When the reaction CHNH* → CH* + NH* on Al/Ir-terminated IrAl(110) is calculated with rev-vdW-DF2 (remark: not checked against measurements), the reaction energy at infinite separation of the adsorbed species is 0.29 eV.